Calculated properties

formula & symmetry & theory & solar energy absorption of an opaque layer [%] & light transmittance τ$_v$ of a 10 nm layer [%] & energy width ΔE of the hyperbolic window [eV] & average imaginary part of the interband relative permittivity (800–2500 nm) \\
\hline
Cr$_3$Zn$_2$MgO$_8$ & R$\bar{3}$m, #166 & r²SCAN+U & 86 & 93 & 0.00 & 2.2 \\